At the DFT-r2SCAN level, B19 PtMo (ε_[001] = +0.5%, uniaxial) (remark: without LO-TO splitting) shows a highest phonon wavenumber at q = 0 (without LO–TO splitting) of 220 cm-1.